amorphous InGaZnO4 (cooled at 3 K/ps), In atom (bonded to 5 O; to 6 O without the defect; 2.70 Å from the defect) at an O vacancy (charge +2; the missing O was bonded to 3 In; nearest metals In at 2.3 Å, In at 2.6 Å, In at 2.7 Å, Ga at 2.8 Å and Ga at 3.1 Å) / HSE06 on r2SCAN geometries (remark: such values missed their lab check, which had only other elements; a learned potential made the glass) / ¹¹⁵In quadrupolar coupling constant C_Q: -175 MHz